DFT-PBEsol run on trigonal Al3NAs2 [P3m1] finished: ρ = 3.693 g/cc, mean nearest-neighbor separation = 2.177 Å, a-axis length = 3.708 Å, lattice constant c = 9.244 Å, average distance from the N site to its 4 nearest neighbors = 2.115 Å
HSE06@PBE run on monoclinic TaSbO5 [Pm], +1.6% equibiaxial strain in (100) finished: theoretical min. direct gap = 3.610 eV
DFT-r2SCAN run on orthorhombic Ag3In3Sn2 [Pmm2], under 1 GPa finished: longest Ag–neighbour distance in the first coordination sphere = 3.291 Å, ΔV/V0 = -1.843 %
HSE06@PBE run on ZnSiN2 [R3m], -2.25% uniaxial strain along [11-20], other dimensions held finished: theoretical bandgap energy = 2.26 eV
DFT (LDA) run on monoclinic Pd3PtGe2Si2 [Pm] finished: theoretical bandgap energy = 0.00 eV
DFT-PBE run on Nb3Ru6Co2Ni [Pmm2] finished: V/N = 13.9 Å³/atom
LDA+U run on cubic perovskite CaMnO3 finished: net magnetic moment μ = 0.00 μB per atom
PBE+D4 run on trigonal NaLi2H3 [P-3m1] finished: mean electronic dielectric constant ε∞ = 3.713
DFT-r2SCAN run on trigonal Sc3AlIn2N6 [P31m] finished: harmonic average of the effective mass of holes over crystal directions = 1.480 m0
vdW-DF-C09 run on rhombohedral ordered Sc0.5Al0.5BN2 [R3m] (remark: doubtful: it includes the strain energy of another functional's geometry) finished: formation enthalpy = -1.22 eV atom⁻¹
PET-OMat-S (machine-learned potential) run on rhombohedral CoNi2Cu2 [R3m], under 5 GPa finished: V/N = 10.9 Å³/atom
optB88-vdW run on rhombohedral Ge2BiSbTe5 [R3m] (remark: without LO-TO splitting) finished: highest-frequency Γ mode without LO–TO splitting = 175 1/cm
r2SCAN+D3(BJ)-ATM run on cubic double perovskite Ba2BiTaO6 finished: V/N = 15.8 Å³/atom
DFT-PBEsol run on monoclinic ordered Ge2.5Si0.5N4 [Pm], uniaxial [010] strain of +0.5% finished: longest N–neighbour distance in the first coordination sphere = 1.873 Å, mean ε_trans = -0.102 %
DFT-PBEsol run on MgZnO2 [Pmmn], +2% biaxial strain in the (010) plane finished: a-axis length = 3.068 Å, lattice parameter b = 4.168 Å, lattice constant c = 6.107 Å, ρ = 5.174 g/cc, mean nearest-neighbor separation = 2.084 Å, shortest bond length from Zn to its first coordination sphere = 2.084 Å
DFT-PBEsol run on rhombohedral HfNbC2 [R-3m] finished: formation enthalpy = -0.86 eV atom⁻¹